{"compound": "a free-standing (111) film of 5 cation layers cut from polar orthorhombic (Pca21) ZrO2", "system": "polar axis c, with 1 × (F⁻ added on the positive face and H⁺ added on the negative face) per 46 Å² cell", "method": "r2SCAN+rVV10", "remark": "not checked against measurements", "mean bond length of oxygen with 4 cation neighbours on the positively polarised face [Å]": 2.19, "mean Bader partial charge on oxygen atoms bridging 4 cations at the face toward which the polarization points [e]": -1.35}
{"compound": "free-standing (111) slab of monoclinic (P21/c) HfO2 with 5 cation layers", "system": "O → 2 F substitution, 2 per 49 Å² on each side", "method": "r2SCAN+rVV10", "remark": "not checked against measurements", "average metal–oxygen bond distance for surface O bonded to 4 cations [Å]": 2.18, "mean QTAIM charge of surface O with 4 nearest-neighbour cations [e]": -1.34}